Al2 Ga1 In2 P5 in I-4m2 by TPSSh → calculated smallest valence-to-conduction band gap at the same k-point 2.143 eV